Computed values

bare W(110), surface W atom (bonded to 10 W, and to Cl of the adsorbate; 0.1 Å above the adsorbate-free surface's top heavy atom; one of 2 alike) beside the adsorbed product of the step MoO2Cl2 → MoOCl2* + O*, coverage 0.88 per nm²
functional: PBEsol ΔSCF on r2SCAN+rVV10 geometries
remark: its lab check passed, but had no case like this; the product may have lower forms
BE(W 4f7/2) relative to the Fermi edge with single-line experimental calibration: 31.26 eV
W 4f7/2 binding energy shift relative to the substrate peak: -0.14 eV